Simulation summary

tetragonal LiAgGa2S4 in I-4, no. 82, gold atom occupying a silver lattice site, site fraction 1/4 | DFT-r2SCAN | a 5.650 Å | lattice constant c 10.37 Å | mean dopant–neighbour distance over the 4 closest atoms 2.515 Å | change in cell volume per atom -0.273 %
MgTa2O6 in P42/mnm, Te substituting for Mg, 1 in 4 | DFT-r2SCAN | a 4.757 Å | lattice constant c 9.400 Å | mean dopant–neighbour distance over the 6 closest atoms 2.282 Å | change in cell volume per atom 3.721 %